{"compound": "Zr2Ga3", "space_group": "Fdd2", "method": "anisotropic Eliashberg theory in r²SCAN", "superconducting transition temperature from anisotropic Eliashberg theory in r2SCAN, including any correction for spin-orbit coupling [K]": 0.2}
{"compound": "Cu2HgSiS4", "space_group": "No. 121", "system": "carriers: holes, per-atom: 0.1", "method": "DFT-PBEsol", "superconducting T_c at 0.1 holes/atom [K]": 1.0, "superconducting critical temperature T_c at a hole doping of 0.1 per atom (anisotropic theory) [K]": 1.3, "e-ph coupling parameter with 0.1 electrons removed per atom": 0.45, "logarithmic average phonon frequency ω_log at 0.1 holes per atom [meV]": 14.6}
{"compound": "SnH6S2Cl6", "space_group": "No. 198", "method": "r²SCAN+rVV10", "net magnetic moment μ [μ_B/atom]": 0.00}
{"compound": "Sc2Co3Si5(11-1) surface", "space_group": "No. 15", "method": "DFT (r2SCAN)", "workfunction [eV]": 4.30}
{"compound": "Ga2SnTe", "space_group": "No. 122", "method": "r²SCANh", "theoretical band gap E_g [eV]": 0.75}
{"compound": "CuGeAsS", "space_group": "Pca21", "system": "temperature: 300", "method": "DFT (r2SCAN)", "lattice thermal conductivity along the most conductive direction at 300 K (BTE, r2SCAN) [W/m-K]": 9.24, "mean κ_lat at 300 K with no phonon–isotope scattering (r2SCAN phonon BTE) [W/m-K]": 9.24, "proportion of heat-carrying phonon scattering due to four-phonon interactions in an r2SCAN BTE calculation at 300 K [%]": 11.2, "cutoff MFP giving half of the total lattice thermal conductivity at 300 K by the BTE with the r2SCAN meta-GGA [nm]": 153.9, "r2SCAN-BTE κ_l ∥ a at 300 K [W/m-K]": 9.20, "κ_L along b at 300 K (r2SCAN, phonon BTE) [W/m-K]": 9.01}
{"compound": "AgCd2AlTe4", "space_group": "No. 121", "method": "DFT (r2SCAN)", "density [g/cm^3]": 5.49, "energy above the lowest-energy combination of other phases [meV atom⁻¹]": 1, "atomisation energy per atom [eV/atom]": 2.71}
{"compound": "Li2LaNb2O7", "space_group": "I4/mmm", "method": "G0W0@r²SCAN", "G0W0/r2SCAN relative band narrowing at E_F [%]": -17, "G0W0 occupied bandwidth (r2SCAN starting point) [eV]": 1.52, "Fermi-level renormalisation factor Z from single-shot GW on r²SCAN": 0.57}
{"compound": "sulvanite copper niobium selenide", "method": "Boltzmann equation in r²SCAN", "fraction of the phonon thermal conductivity carried by interband tunneling at 300 K (r2SCAN BTE) [%]": 1.22, "κ_ph anisotropy ratio (max/min, 300 K, r2SCAN-BTE)": 1.00, "lattice thermal conductivity along the least conductive direction at 300 K (r2SCAN) [W/m-K]": 5.61, "mean phonon Γ/ω at 300 K (r2SCAN BTE) [%]": 1.63, "average lattice thermal conductivity at 300 K from the Boltzmann transport equation with r2SCAN [W/m-K]": 5.61}
{"compound": "CaSnF4", "space_group": "No. 123", "method": "AMSET without the carriers' screening of phonons (r²SCAN's bands fitted to HSE06's, with spin-orbit coupling)", "fraction of electron scattering due to polar phonons in the pure crystal at 900 K [%]": 98, "AMSET n-type PF_best/PF_worst at 900 K and the optimal doping for the best axis": 1.6, "n-type PF_max at 900 K (AMSET, best axis) [μW/(cm K²)]": 3.4, "electrical conductivity at an electron concentration of 10¹⁹ cm⁻³ and 900 K (AMSET) [S/cm]": 3, "AMSET-calculated mobility at 900 K for an electron concentration of 10¹⁹ cm⁻³ [cm² V⁻¹ s⁻¹]": 2}
{"compound": "stannite-type Cu2HgSiTe4", "method": "DFT (r2SCAN)", "bulk modulus B [GPa]": 54}
{"compound": "CuTa2Te4", "space_group": "No. 6", "method": "DFT (r2SCAN)", "second-highest principal plasma energy divided by the highest": 0.58, "integrated solar absorptance A_sol of an optically flat surface [%]": 60, "quasi-static Q_LSPR (−ε_1/ε_2) at 1550 nm": 0.00, "reflectance R at λ = 1550 nm [%]": 46, "polarization contrast in reflectance at 1550 nm [points]": 27}
{"compound": "Cu2CdSnTe2Se2", "space_group": "Fmm2", "system": "(001) surface", "method": "r²SCAN+rVV10", "specific surface energy [J m⁻²]": 0.40}
{"compound": "Ca3Au2Bi2", "space_group": "No. 65", "method": "r²SCAN+rVV10", "bulk modulus B [GPa]": 52}
{"compound": "V4MoMn", "space_group": "P4/mmm", "system": "(110) surface", "method": "DFT (r2SCAN)", "workfunction [eV]": 4.61}
{"compound": "Sc2MoO6", "space_group": "No. 150", "method": "PBE0, of the electrons alone, at long wavelengths", "birefringence magnitude": 0.086, "index of refraction (n)": 2.186}
{"compound": "Hf3ZrN", "space_group": "No. 6", "method": "DFT (r2SCAN)", "ΔE_f [eV/atom]": -0.83}
{"compound": "Ba3BiBO3", "space_group": "No. 194", "method": "r²SCAN+rVV10", "net magnetic moment μ [μ_B/atom]": 0.00}
{"compound": "FeSi-type ruthenium monosilicide", "space_group": "No. 198", "method": "DFT (r2SCAN)", "r2SCAN-BTE κ_l ∥ a at 300 K [W/m-K]": 15.96, "κ_L along b at 300 K (r2SCAN, phonon BTE) [W/m-K]": 15.96, "c-axis phonon thermal conductivity κ_ph at T = 300 K (Boltzmann transport equation, r²SCAN meta-GGA) [W/m-K]": 15.96, "cutoff MFP giving half of the total lattice thermal conductivity at 300 K by the BTE with the r2SCAN meta-GGA [nm]": 72.3, "mean κ_lat at 300 K with no phonon–isotope scattering (r2SCAN phonon BTE) [W/m-K]": 16.62, "proportion of heat-carrying phonon scattering due to four-phonon interactions in an r2SCAN BTE calculation at 300 K [%]": 3.5}
{"compound": "SrMnGe2O6", "space_group": "C2/c", "method": "Boltzmann equation in r²SCAN+U", "remark": "without scattering by spins", "ratio of maximum to minimum directional lattice thermal conductivity at 300 K from the Boltzmann transport equation with r2SCAN+U": 1.35, "lattice thermal conductivity along the least conductive direction at 300 K (BTE, r2SCAN+U) [W/m-K]": 3.86, "isotropically averaged lattice contribution to the thermal conductivity at 300 K (DFT+U, r2SCAN functional) [W/m-K]": 4.55}
{"compound": "CuCd2GaS4", "space_group": "I-42m", "method": "hybrid DFT (HSE06)", "theoretical min. direct gap [eV]": 1.91, "density [g/cm^3]": 4.57, "energy above the lowest-energy combination of other phases [meV atom⁻¹]": 23}
{"compound": "Sr2Ta2O7", "space_group": "C2/m", "system": "(110) surface", "method": "DFT (r2SCAN)", "valence band maximum below the vacuum level [eV]": 6.26}
{"compound": "ScAsS3(001) surface", "space_group": "No. 11", "method": "r²SCAN+D4", "specific surface energy [J m⁻²]": 0.12}
{"compound": "2H-copper scandium oxide", "space_group": "No. 194", "system": "temperature: 300, bands: hse06, carriers: holes, doping: 19", "method": "AMSET (r²SCAN's bands fitted to HSE06's, with spin-orbit coupling)", "S (AMSET, p = 10¹⁹ cm⁻³, T = 300 K) [μV/K]": 543, "p-type PF_max (AMSET, 300 K) [μW/(cm K²)]": 59.0, "maximum p-type power factor along the best axis at 300 K from AMSET [μW/(cm K²)]": 82.5, "p-type power factor anisotropy at 300 K (AMSET, best-axis peak over worst-axis value at the same doping)": 6.6, "peak p-type ZT at 300 K with an assumed lattice thermal conductivity": 0.98}
{"compound": "Cu2MgGeTe4", "space_group": "No. 121", "method": "r²SCAN+rVV10", "r2SCAN-BTE κ_l ∥ a at 300 K [W/m-K]": 6.68, "κ_L along b at 300 K (r2SCAN, phonon BTE) [W/m-K]": 6.68, "c-axis phonon thermal conductivity κ_ph at T = 300 K (Boltzmann transport equation, r²SCAN meta-GGA) [W/m-K]": 5.22, "cutoff MFP giving half of the total lattice thermal conductivity at 300 K by the BTE with the r2SCAN meta-GGA [nm]": 93.8, "mean κ_lat at 300 K with no phonon–isotope scattering (r2SCAN phonon BTE) [W/m-K]": 6.31, "proportion of heat-carrying phonon scattering due to four-phonon interactions in an r2SCAN BTE calculation at 300 K [%]": 18.0}
{"compound": "TaNiGe", "space_group": "Pnma", "method": "r²SCAN+rVV10", "ΔE_f [eV/atom]": -0.47}
{"compound": "ZrInAl", "space_group": "No. 141", "method": "DFT (r2SCAN)", "energy width of the hyperbolic regime [eV]": 0.00, "chroma C*": 3, "perceptual lightness L*": 77, "redness (a*)": -2, "b* component in CIE L*a*b* color space": 2, "smallest principal value of ħω_p [eV]": 3.06}
{"compound": "La2GaN3", "space_group": "C2/c", "system": "temperature: 300, mass of: La, mass: 87.6", "method": "Boltzmann equation in r²SCAN, with La's mass set to 87.6", "orientation-averaged phonon thermal conductivity at 300 K from the Boltzmann transport equation using r²SCAN and a modified mass for one element [W/m-K]": 3.09, "phonon thermal conductivity κ_ph in the highest-κ direction at 300 K, from the Boltzmann equation with r2SCAN and a modified mass for one element [W/m-K]": 3.23, "lattice thermal conductivity along the least conductive direction at 300 K (BTE, r2SCAN, one element's atomic mass modified) [W/m-K]": 3.01, "ratio of κ_ph along the most conductive direction to that along the least conductive at 300 K with one element assigned a different mass (Boltzmann transport, r²SCAN meta-GGA)": 1.07, "orientationally averaged lattice thermal conductivity κ_l at 300 K with monoisotopic elements and mass substitution on one species (Peierls–Boltzmann equation, r2SCAN) [W/m-K]": 3.10, "mean phonon Γ/ω at 300 K (r2SCAN BTE, atomic mass of one species altered) [%]": 2.67}
{"compound": "Ni12Pt3Al", "space_group": "No. 123", "method": "DFT (r2SCAN)", "rigidity modulus [GPa]": 93, "tensile modulus [GPa]": 243}
{"compound": "CaPt2AlSi", "space_group": "No. 129", "method": "DFT (r2SCAN)", "ΔE_f [eV/atom]": -1.09}
{"compound": "RhSbTe", "space_group": "No. 198", "method": "DFT (r2SCAN)", "ΔE_f [eV/atom]": -0.56}
{"compound": "Dy2Pt2O7", "space_group": "No. 227", "method": "PBE0", "remark": "4f levels left out", "theoretical min. direct gap [eV]": 4.44}